{"compound": "O3-sodium cobalt oxide", "space_group": "R-3m, no. 166", "system": "+2% (0001) biaxial strain", "method": "PBEsol", "remark": "doubtful", "mean in-plane stress (negative in compression) [GPa]": 6.956}
{"compound": "Al3AsGaN3", "space_group": "P3m1, no. 156", "system": "-2.4% (0001) biaxial strain", "method": "r²SCAN", "remark": "doubtful: the k-mesh, or the interpolation on it, may be too coarse", "mean in-plane stress (negative in compression) [GPa]": -4.154}
{"compound": "SiO2", "space_group": "P21/c", "system": "-1.5% biaxial strain in the (100) plane", "method": "r²SCAN", "remark": "doubtful: the cells may differ in a second way, such as a distortion that only some of them made, so their differences needn't come from the stated change", "mean in-plane stress (negative in compression) [GPa]": 0.134}
{"compound": "AlNaSe2", "space_group": "C2/c, no. 15", "system": "+0.8% (001) biaxial strain", "method": "r2SCAN-L", "mean in-plane stress (negative in compression) [GPa]": 0.096}
{"compound": "orthorhombic antimony triselenide", "space_group": "Pnma, no. 62", "system": "-3% (010) biaxial strain", "method": "r2SCAN+D3(BJ)", "mean in-plane stress (negative in compression) [GPa]": -1.561}
{"compound": "Ba2Bi3PZn4", "space_group": "C222, no. 21", "system": "+1.5% (001) biaxial strain", "method": "PBEsol", "mean in-plane stress (negative in compression) [GPa]": 1.407}
{"compound": "As6Hf4PbSn", "space_group": "I-42m, no. 121", "system": "+1.6% (100) biaxial strain", "method": "HSE06", "mean in-plane stress (negative in compression) [GPa]": 3.777}
{"compound": "CdGeO4Pb", "space_group": "Pmc21, no. 26", "system": "-0.8% (100) biaxial strain", "method": "MACE-MPA-0 (machine-learned potential)", "mean in-plane stress (negative in compression) [GPa]": 2.016}
{"compound": "AgBaGa3", "space_group": "I4mm, no. 107", "system": "+2.4% (001) biaxial strain", "method": "BLYP", "mean in-plane stress (negative in compression) [GPa]": 1.116}
{"compound": "GaIn2Te3", "space_group": "P-3m1, no. 164", "system": "(0001) in-plane biaxial strain of +2%, no out-of-plane cell relaxation", "method": "PBEsol", "mean in-plane stress (negative in compression) [GPa]": 1.898}
{"compound": "hexagonal-diamond germanium", "system": "(0001) in-plane biaxial strain of +2.4%, no out-of-plane cell relaxation", "method": "r²SCAN", "mean in-plane stress (negative in compression) [GPa]": 3.932}
{"compound": "Mo2S5SeSn", "space_group": "Cm, no. 8", "system": "-3% (001) biaxial strain", "method": "rVV10", "mean in-plane stress (negative in compression) [GPa]": -3.257}
{"compound": "Ga2O5Zn2", "space_group": "R3m, no. 160", "system": "(10-10) in-plane biaxial strain of +3%, no out-of-plane cell relaxation", "method": "r²SCAN", "mean in-plane stress (negative in compression) [GPa]": 10.43}
{"compound": "In4N2PSb", "space_group": "P3m1", "system": "-3% biaxial strain in the (0001) plane, other dimensions held", "method": "r2SCAN+D3(BJ)-ATM", "mean in-plane stress (negative in compression) [GPa]": -5.703}
{"compound": "Cu3Sn", "space_group": "P63/mmc", "system": "-2% biaxial strain in the (0001) plane", "method": "r2SCAN+SOC", "mean in-plane stress (negative in compression) [GPa]": -3.238}
{"compound": "AgCu8", "space_group": "I4/mmm, no. 139", "system": "+1.6% (001) biaxial strain", "method": "r²SCAN", "mean in-plane stress (negative in compression) [GPa]": 1.589}
{"compound": "Mo2Se2Te4W", "space_group": "P3m1, no. 156", "system": "-1% (0001) biaxial strain", "method": "SCAN+rVV10", "mean in-plane stress (negative in compression) [GPa]": -1.839}
{"compound": "tungsten(VI) oxide", "space_group": "P-421m, no. 113", "system": "(100) in-plane biaxial strain of -2.25%, no out-of-plane cell relaxation", "method": "r²SCAN", "mean in-plane stress (negative in compression) [GPa]": 1.829}
{"compound": "bixbyite indium(III) oxide", "space_group": "Ia-3, no. 206", "system": "(111) in-plane biaxial strain of +3%, no out-of-plane cell relaxation", "method": "PBEsol", "mean in-plane stress (negative in compression) [GPa]": 9.119}
{"compound": "tungsten triselenide", "space_group": "Pm-3m, no. 221", "system": "+1.6% (001) biaxial strain", "method": "r2SCAN+SOC", "mean in-plane stress (negative in compression) [GPa]": 2.527}
{"compound": "F2Sr2Te2Zn", "space_group": "P-4m2, no. 115", "system": "+1.2% (100) biaxial strain", "method": "TM", "mean in-plane stress (negative in compression) [GPa]": 1.377}
{"compound": "La4Se3O4", "space_group": "Amm2", "system": "-2.4% biaxial strain in the (010) plane", "method": "LDA", "mean in-plane stress (negative in compression) [GPa]": -4.259}
{"compound": "wurtzite InSb", "space_group": "P63mc", "system": "-4.5% biaxial strain in the (0001) plane, other dimensions held", "method": "r²SCAN", "mean in-plane stress (negative in compression) [GPa]": -5.956}
{"compound": "Bi6Ga5In", "space_group": "P3m1, no. 156", "system": "-2% (0001) biaxial strain", "method": "PBEsol", "mean in-plane stress (negative in compression) [GPa]": -1.652}
{"compound": "Nb2W5", "space_group": "R-3m, no. 166", "system": "+1% (0001) biaxial strain", "method": "HSE12s", "remark": "doubtful: differences from other cells or methods may come from unequal k-meshes, smearings or other settings", "mean in-plane stress (negative in compression) [GPa]": 2.956}
{"compound": "ordered Mo0.75W0.25O3", "space_group": "Cm, no. 8", "system": "+2.4% (001) biaxial strain", "method": "PBEsol", "remark": "doubtful: two programs disagree under PBEsol", "mean in-plane stress (negative in compression) [GPa]": 1.958}
{"compound": "Sb2S2Se", "space_group": "R-3m", "system": "-1.5% biaxial strain in the (0001) plane", "method": "optB86b-vdW", "mean in-plane stress (negative in compression) [GPa]": -1.529}
{"compound": "CdPb3Te4", "space_group": "Pmmm, no. 47", "system": "-2% (001) biaxial strain", "method": "HSE06", "mean in-plane stress (negative in compression) [GPa]": -1.843}
{"compound": "SSn6Te5", "space_group": "P-3m1, no. 164", "system": "-4.5% (10-10) biaxial strain", "method": "PBEsol", "mean in-plane stress (negative in compression) [GPa]": -3.346}
{"compound": "alpha-SnS", "space_group": "Pnma", "system": "+3% biaxial strain in the (001) plane", "method": "SCAN+rVV10", "mean in-plane stress (negative in compression) [GPa]": 1.101}
{"compound": "antiperovskite InNTi3", "system": "-2% (001) biaxial strain", "method": "r²SCAN", "mean in-plane stress (negative in compression) [GPa]": -1.347}
{"compound": "SeSnTe", "space_group": "P-3m1, no. 164", "system": "+3% (0001) biaxial strain", "method": "rVV10", "mean in-plane stress (negative in compression) [GPa]": 1.060}